DFT results

CaNb₂Ir₂ (space group I4/mmm) was studied in GGA-PBEsol, where its density of states within about 0.4 eV of the Fermi energy equals 0.524 states/eV per atom.

ordered Ba₀.₈₇₅Ca₀.₁₂₅ (space group Fm3̄m) was studied in r2SCAN+SOC, where its density of states within about 0.4 eV of the Fermi energy equals 1.693 states/eV per atom.

Mn substituting for Fe (next to 4 Fe and 4 Si) in Fe3Si (space group Fm-3m) (8.33% Mn) was studied in GGA-PBEsol (remark: doubtful), where its density of states within about 0.4 eV of the Fermi energy equals 0.902 states/eV per atom, its spin polarisation in the vicinity of the Fermi level equals 33.60 %, its total magnetic moment per cell equals 15.27 μB and its highest spin moment of any atom equals 2.411 μB.

Hf₂ZrNb₂S₁₀ (space group P3m1) was studied in r²SCAN, where its density of states within about 0.4 eV of the Fermi energy equals 0.304 states/eV per atom.

BaPd₆Sb₄ (space group P6̄m2) was studied in r2SCAN+D3(BJ)-ATM, where its density of states within about 0.4 eV of the Fermi energy equals 0.456 states/eV per atom.

The point defect Si_As in Y₅As₃ (space group P3̄1m) (substituted fraction x = 1/18) was studied in HSE, where its density of states within about 0.4 eV of the Fermi energy equals 0.573 states/eV per atom.

Within LDA, the point defect Li_Ti (12-fold site) in Ti₅Se₄ (space group I4/m) (doped with 10% lithium) is found to have a density of states within about 0.4 eV of the Fermi energy of 0.752 states/eV per atom.

TiMn2Pt (space group P4/mmm) was studied in GGA-PBEsol, where its density of states within about 0.4 eV of the Fermi energy equals 1.187 states/eV per atom and its highest spin moment of any atom equals 2.356 μB.

MgRuSi₄ (space group Fmmm) was studied in r2SCAN+rVV10, where its density of states within about 0.4 eV of the Fermi energy equals 0.138 states/eV per atom.

The point defect Zr_W in orthorhombic WP₂ (substituted fraction x = 1/12) was studied in HSEsol, where its density of states within about 0.4 eV of the Fermi energy equals 0.128 states/eV per atom.

Sn substituting for Ga (6-fold site) in LaNiGa3 (space group I4mm) (1 in 15) was studied in HSE, where its density of states within about 0.4 eV of the Fermi energy equals 0.349 states/eV per atom.

The point defect Bi_Te (site 1 of 2) in ScInTe₂ (space group R3m) (substituted fraction x = 1/14) was studied in r2SCAN+SOC, where its density of states within about 0.4 eV of the Fermi energy equals 0.138 states/eV per atom.

Pd₂₀AgAu₃ (space group I4/mmm) was studied in HSE03, where its density of states within about 0.4 eV of the Fermi energy equals 1.077 states/eV per atom.

Within BEEF-vdW, Ga4AlAsSb4 (space group R3m) is found to have a density of states within about 0.4 eV of the Fermi energy of 0.051 states/eV per atom.

Within r²SCAN, the point defect Sb_Se (site 3 of 4) in HfZr₂TaSe₈ (space group P2/m) (substituted fraction x = 1/16) is found to have a density of states within about 0.4 eV of the Fermi energy of 0.257 states/eV per atom.

Bi substituting for Te (site 3 of 4) in TaMo3S4Te4 (space group Pm) (1 in 8) was studied in rVV10, where its density of states within about 0.4 eV of the Fermi energy equals 0.320 states/eV per atom.

A vanadium atom occupying a Co lattice site (6-fold site) in Hf₄Co₇Ge₆ (space group Im3̄m) (doped with 7.14% vanadium) was studied in r²SCAN, where its density of states within about 0.4 eV of the Fermi energy equals 0.473 states/eV per atom.

Within r²SCAN, a neutral Ti vacancy in HfWTi2O8 (space group Cmmm) (24-atom cell) is found to have a density of states within about 0.4 eV of the Fermi energy of 0.000 states/eV per atom.

Within r2SCAN+SOC, a neutral N vacancy (next to 5 Ta) in Ta2MoN3 (space group Pmc21) (24-atom cell) is found to have a density of states within about 0.4 eV of the Fermi energy of 0.487 states/eV per atom.

The point defect Vac_Pd[0] (site 3 of 4) in MgTi₂Pd₉ (space group P4/mmm) (48-site supercell) was studied in rev-vdW-DF2, where its density of states within about 0.4 eV of the Fermi energy equals 0.600 states/eV per atom.

Within HSE, the point defect Hᵢ[0] in ScZn₂Ge (space group P4/mmm) (32-site supercell) is found to have a density of states within about 0.4 eV of the Fermi energy of 0.243 states/eV per atom.

The point defect S_N (next to 3 Ta and 3 Ti) in Ti₂TaW₂N₅ (space group P3m1) (substituted fraction x = 1/20) was studied in SG4, where its density of states within about 0.4 eV of the Fermi energy equals 0.420 states/eV per atom.

Within LDA, Cu substituting for Cr in Cr3Si (space group Pm-3n) (1 in 24) is found to have a density of states within about 0.4 eV of the Fermi energy of 0.752 states/eV per atom.

Within r²SCAN, Zr substituting for Ca in Ca2CuO3 (space group Immm) (1 in 10) is found to have a density of states within about 0.4 eV of the Fermi energy of 0.213 states/eV per atom.